1. monoclinic MnFe3 (C2/m): GGA-PBE (remark: doubtful) shortest distance from Fe to its first shell of neighbours 2.485 Å, longest distance from Fe to its first shell of neighbours 2.539 Å
2. monoclinic MnFe2Co (P2/m): GGA-PBE shortest distance from Fe to its first shell of neighbours 2.434 Å, longest distance from Fe to its first shell of neighbours 2.471 Å
3. Fe3Ni4 (C2/m): GGA-PBE shortest distance from Fe to its first shell of neighbours 2.485 Å, longest distance from Fe to its first shell of neighbours 2.649 Å
4. monoclinic MnFeB8 (P2/m): GGA-PBE shortest distance from Fe to its first shell of neighbours 1.998 Å, longest distance from Fe to its first shell of neighbours 2.243 Å
5. monoclinic FeNbSe4 (Cm): PBE+D3(BJ) shortest distance from Fe to its first shell of neighbours 2.411 Å, longest distance from Fe to its first shell of neighbours 2.432 Å
6. ordered FeS0.5Se0.5, two-dimensional crystal, +1.5% uniaxial strain along a shortest lattice vector: GGA-PBEsol (remark: doubtful) shortest distance from Fe to its first shell of neighbours 2.131 Å
7. monoclinic CoFe (Cm): GGA-PBEsol shortest distance from Fe to its first shell of neighbours 2.405 Å, longest distance from Fe to its first shell of neighbours 2.431 Å
8. monoclinic FeCoB2 (P2_1/m): GGA-PBEsol shortest distance from Fe to its first shell of neighbours 2.080 Å, longest distance from Fe to its first shell of neighbours 2.109 Å
9. monoclinic FeNiB2 (P2_1/m): GGA-PBEsol shortest distance from Fe to its first shell of neighbours 2.070 Å, longest distance from Fe to its first shell of neighbours 2.132 Å
10. FeTaO2Se2 (P2/m): GGA-PBEsol shortest distance from Fe to its first shell of neighbours 2.134 Å, longest distance from Fe to its first shell of neighbours 2.134 Å